{"formula": "tetragonal NiHf4Si", "sg": "P4/mcc", "xc": "DFT-r2SCAN", "cell parameter a [Å]": 6.477, "cell length c [Å]": 5.210, "mass density [g/cm3]": 12.17, "⟨dNN⟩ [Å]": 2.686, "shortest interatomic distance [Å]": 2.605}